With r2SCAN+rVV10, we obtain for orthorhombic germanium selenide (Pmma) a ΔEf of -0.18 eV/atom. In the lab, GeSe (Pnma) shows a formation enthalpy of -0.26066 eV/atom (298.15 K).
With PBEsol, we obtain for hexagonal CaCdPH (P6₃mc) a V/N of 18.4 Å^3/atom.
Calculations on monoclinic Ca₂IrZnO₆ (C2/m) with r2SCAN yield an a of 9.476 Å, a unit-cell parameter b of 5.475 Å, a c-axis lattice parameter of 5.531 Å, a crystal density of 6.127 g cm⁻³, a nearest-neighbor distance averaged over all atoms of 2.024 Å and an interaxial angle β in the conventional cell of 125.0 deg.
With HSE06, we obtain for PtAl4Ge (P4/mmm) a lowest Γ-point phonon frequency excluding acoustic modes (imaginary reported as negative) of 106.9 1/cm.
Calculations on hexagonal CoCu₇ (P-6m2) with PBEsol yield a magnetic moment of 0.13 μB per atom.
Calculations on orthorhombic Hf₄Zr₂FeAs₂ (Amm2) (-1% uniaxial strain along [010]) with SOGGA yield a V/N of 18.1 Å^3/atom.
Calculations on tetragonal Zr₄RuCo (I422) with r2SCAN yield a ΔEf of -0.30 eV/atom.
Calculations on B19 NbPt with OFR2 yield a mean density of states in a window of roughly ±0.2 eV centred on EF of 0.843 states/eV per atom and a ⟨vF⟩ of 4.134 10⁵ m/s.
Calculations on PtNi6Cu (P4/mmm) with PBEsol+DMFT yield a maximum dynamically screened moment of a d shell in the paramagnetic state of 0.361 Bohr magnetons, a maximum equal-time d-shell moment of 1.046 Bohr magnetons and a m*/m_band of 2.157.
With PBEsol, we obtain for orthorhombic RuCu₃Al₈ (C222) (+3.6% biaxial strain in the (010) plane, other dimensions held) a calculated VBM–CBM gap of 0.00 eV.
Calculations on B2 PdAl (Pm-3m) (-0.8% biaxial strain in the (001) plane) with PBEsol (remark: doubtful: the k-mesh, or the interpolation on it, may be too coarse) yield a V/N of 14.1 Å^3/atom.
With PET-OMat-S (machine-learned potential), we obtain for hexagonal TaMoSi (P-62m) an elastic constant C44 of 140.2 GPa, a νH of 0.266, a polycrystalline P-wave velocity of 5.878 km s⁻¹, a S-wave velocity of the polycrystalline material of 3.321 km s⁻¹ and an elastic Debye temperature θD of 441.7 K.
Calculations on tetragonal NbCoAl₅ (P4/mmm) with PBEsol yield a mean density of states in a window of roughly ±0.2 eV centred on EF of 0.493 states/eV per atom.
With CAM-B3LYP, we obtain for rhombohedral LuNi₂TaO₆ (R3) a V/N of 11.4 Å^3/atom.
With LDA, we obtain for orthorhombic potassium peroxide (Cmce) (+1.5% uniaxial strain along [100], other dimensions held) a hole conductivity effective mass (directional harmonic mean) of 3.485 m_e, an elastic strain energy of 1.018 meV atom⁻¹ and a tension-positive uniaxial stress of 1.250 GPa.
With PET-OMAD-S (machine-learned potential), we obtain for hexagonal molybdenum digermanide (P6₂22) (-0.75% biaxial strain in the (0001) plane) an elastic strain energy of 1.607 meV atom⁻¹ and a direction-averaged in-plane stress σip (positive for tension) of -2.357 GPa.
With mBEEF, we obtain for tetragonal Sr₂Pd₄As₃ (I-4m2) (at 6 GPa) a V/N of 19.5 Å^3/atom.
With rMS-RPBEl, we obtain for cubic HfPdCoGa (F-43m) a mean density of states in a window of roughly ±0.2 eV centred on EF of 0.340 states/eV per atom, a ⟨vF⟩ of 4.474 10⁵ m/s, a spin polarization ratio near the Fermi energy of 27.80 % and a largest single-site spin moment (m_max) of 1.564 Bohr magnetons.
With HISS, we obtain for monoclinic Fe₄Pt₃Co (C2/m) a mean density of states in a window of roughly ±0.2 eV centred on EF of 0.191 states/eV per atom, a spin polarization ratio near the Fermi energy of -6.83 % and a largest single-site spin moment (m_max) of 3.387 Bohr magnetons.
With MACE-MPA-0 (machine-learned potential), we obtain for orthorhombic Mn₃FePt₂Ni₆ (Pmm2) a V/N of 12.5 Å^3/atom.
With r2SCAN, we obtain for TiNb2Si3Ge3 (C2) a mean density of states in a window of roughly ±0.2 eV centred on EF of 0.254 states/eV per atom.
With HSE06+D3(BJ), we obtain for HfZr3STe7 (P3m1) (+0.8% biaxial strain in the (0001) plane) a mean density of states in a window of roughly ±0.4 eV centred on EF of 0.145 states/eV per atom.
With PBEsol, we obtain for tetragonal FeIr₄Mg₃ (P4/mmm) a bulk modulus K of 178 GPa.
Calculations on tetragonal Mg₂Mo₄NiRh₅ (I4/mmm) (+2% biaxial strain in the (001) plane) with PBEsol yield a V/N of 14.5 Å^3/atom.
Calculations on TaW2Co (Fm-3m) with PBEsol (remark: not the ground state) yield a ΔEf of 0.25 eV/atom.
With vdW-DF2, we obtain for rhombohedral Ta₂Nb₂SiC₂ (R3m) (-1.2% biaxial strain in the (0001) plane) a mean density of states in a window of roughly ±0.2 eV centred on EF of 0.643 states/eV per atom.
With PBEsol, we obtain for BaCuTiH6 (F-43m) (+0.5% uniaxial strain along [111]) an a of 7.546 Å, a crystal density of 3.938 g cm⁻³, a nearest-neighbor distance averaged over all atoms of 1.935 Å, a distance from hydrogen to the closest atom in its first coordination shell of 1.827 Å, a distance from hydrogen to the furthest atom in its first coordination sphere of 1.955 Å and an average transverse strain of -0.371 %.
With r2SCAN, we obtain for rhombohedral In₄SnSe₈ (R3m) (+1.5% uniaxial strain along [1-100]) an average transverse strain of -0.514 %.
Calculations on orthorhombic TaSi₃C₄ (Amm2) with r2SCAN yield a V/N of 11.4 Å^3/atom.
Calculations on tetragonal BaCo₂Pb₂ (I4/mmm) with PET-OMat-S (machine-learned potential) yield an elastic constant C11 of 79.89 GPa, an elastic constant C12 of 22.11 GPa, an elastic constant C13 of 40.56 GPa, an elastic constant C33 of 66.34 GPa and an elastic constant C44 of -38.56 GPa.
With PBEsol, we obtain for CeAg2In (P42/mmc) a magnetic moment of 0.27 μB per atom.
Calculations on rhombohedral RbRhS₂ (R3m) (on the lattice of CsRhS2) with BEEF-vdW yield a modulus of rigidity (Hill average) of 27.16 GPa, an E_Hill of 67.70 GPa, an elastic constant C11 of 102.0 GPa, an elastic constant C12 of 29.92 GPa and an elastic constant C13 of 17.89 GPa.